{"compound": "HfSe8TiZr2", "space_group": "No. 10", "system": "nanosheet, layer count 1", "method": "LDA", "ionisation energy [eV]": 5.8}